Simulation summary

Within ωB97M-V/SMD//B3LYP-D4, the aqueous cleavage of the Ge-O bond of Ge(OH)3-OGe(OH)3 (a cluster model of GeO2) by HF (2 further explicit waters, etchant at 1 mol/L, associative path) (remark: this method missed its lab check; in ωB97M-V/SMD it lies below a neighboring minimum, so is no barrier from that side) is found to have a Gibbs energy of the second transition state relative to the separated reactants (H transfer, 25 °C) of 19.2 kJ/mol.